Formula; Symmetry; Case; Theory; Remark; Lattice thermal conductivity κ_L at 200 K [W/(m·K)]; Lattice thermal conductivity κ_L at 400 K [W/(m·K)]; Lattice thermal conductivity κ_L at 600 K [W/(m·K)]
zinc blende BP; F-43m; arsenic substituting for boron, charge state +1, 1 unpaired electron, free-carrier scattering neglected, defect concentration 1 × 10²⁰ cm⁻³; PBEsol (partly with r2SCAN force constants) + T-matrix and Boltzmann transport; "the same calculation in r2SCAN missed its lab check on dopants that give free carriers; leaves out scattering by the defect's spin or reorientation; from a small supercell, whose images affect the defect strongly"; 232; 119; 86.1
β-Si3N4; -; hydrogen substituting for nitrogen, 1 × 10²⁰ cm⁻³ uncharged defects, N sublattice (2c, on the C_3 axis), H displaced from the ideal site on relaxation, orientation-averaged; r2SCAN + T-matrix and Boltzmann transport; "this method missed its lab check; this method makes the pure crystal's conductivity far too high; rough, as an atom is too loosely held to be harmonic"; 98.7; 62.2; 46.2
4H-SiC; P63mc; beryllium substituting for carbon, 4H structure, beryllium relaxes away from the quasi-cubic carbon site to resemble an interstitial next to a vacancy, net charge +4, 1 × 10^20 defects/cm^3, ignoring scattering by free carriers, mean over all directions; r2SCAN + T-matrix and Boltzmann transport; "this method missed its lab check on dopants that give free carriers; the defect's scattering is probably a little low"; 341; 136; 91.8
cubic BAs; -; copper interstitial, q = +1, n_def = 1 × 10²⁰ cm⁻³, no scattering by free carriers; PBEsol (partly with r2SCAN force constants) + T-matrix and Boltzmann transport; the same calculation in r2SCAN missed its lab check on dopants that give free carriers; 203; 126; 99.1